{"compound": "Sr6As3I2Cl", "space_group": "C2/m", "method": "r2SCAN", "average bond length from Cl to its 6 closest atoms [Å]": 3.429, "average bond length from I to its 6 closest atoms [Å]": 3.497}